compound & symmetry & functional & result & lab value \\
\hline
sederholmite (nickel selenide) & - & PBE & a-axis length 3.703 angstrom; c lattice constant 5.225 angstrom; crystallographic density D$_{x}$ 7.370 g/cm³; nearest-neighbor distance averaged over all atoms 2.505 angstrom & a = 3.65, c = 5.34 Å (sederholmite, nickeline type), density = 7.2 g/cm³ (hexagonal, 298 K) \\
CuMg & Pm$\bar{3}$m & r2SCAN & a-axis length 3.115 angstrom; crystallographic density D$_{x}$ 4.825 g/cm³; nearest-neighbor distance averaged over all atoms 2.698 angstrom; minimum first-shell distance around Mg 2.698 angstrom; distance from Mg to its farthest first-shell neighbor 2.698 angstrom & - \\